With r2SCAN+U, we obtain for olivine-type MnLiAsO$_4$ a theoretical band gap of 2.70 eV. With hybrid DFT (HSE06), we obtain for FeLiKCl$_5$ (C2/c) a theoretical band gap of 2.92 eV.